First-principles data

HSE06 with spin–orbit coupling predicts that electrons in SrAg2V4O12 in P4/nbm (remark: The electrons are so heavy that they may hop rather than move in bands, which the calculation assumes) has a S (900 K, doping 1e+18 cm⁻³) of -825 uV/K, a S (900 K, doping 1e+19 cm⁻³) of -627 uV/K, a S (900 K, doping 1e+20 cm⁻³) of -428 uV/K and a S (900 K, doping 1e+21 cm⁻³) of -229 uV/K.